First-principles data

r2SCAN run on non-crystalline InGaZnO4, O atom (bonded to 1 In, 1 Ga and 1 Zn; 3.75 Å from the defect) at interstitial H (charge -1; as H on metal; nearest metals Ga at 1.7 Å, Zn at 1.7 Å, Ga at 3.0 Å, In at 3.3 Å and Ga at 3.4 Å) (remark: not checked against measurements; a learned potential made the glass; the structure isn't a minimum in HSE06; usually not the lowest form at this charge; without the cell's charged background, about 0.2 eV higher per unit of positive charge; with the core hole its sign may differ) finished: initial-state O 1s binding-energy shift (relative to its element's mean in the defect-free film) = 0.01 eV, initial-state O 1s binding-energy shift (relative to the same atom without the defect) = -0.01 eV